SiO₂(101) (α-cristobalite, single SiOH: 4.9 nm⁻²), surface O atom (bonded to H and Si, and to Al of the adsorbate; donating an H bond to O; level with the adsorbate-free surface's top heavy atom) beside intact adsorbed AlF3, coverage 0.61 per nm² | r2SCAN ΔSCF on r2SCAN+rVV10 geometries (remark: its lab check passed, but had no case like this) | O 1s XPS peak position on a binding-energy scale zeroed at the adsorbate-free surface's vacuum level and calibrated with one measured line 540.45 eV | oxygen 1s core-electron binding energy shift (ΔCEBE) from the same level in the substrate 2.48 eV | O 1s initial-state shift vs. the substrate line 1.96 eV | final-state term of ΔEB(O 1s) relative to the substrate peak 0.52 eV